DFT results

GGA-PBEsol gives Co₇Ir (P4/mmm) a magnetization M of 1.59 Bohr magnetons per atom.
PET-MAD-S 1.6 (machine-learned potential) gives NaAuTe (P63/mmc) a G_Hill of 11.41 GPa, a VRH-averaged elastic modulus E of 30.86 GPa, a C11 of 93.37 GPa, a C12 of 62.11 GPa, a C13 of 11.29 GPa and a C33 of 31.20 GPa.